{"compound": "gallium selenide (GaSe)", "space_group": "P3̄m1", "system": "element: Ga", "method": "r2SCAN", "average screening contribution to the Ga 2p3/2 shift [eV]": 0.86}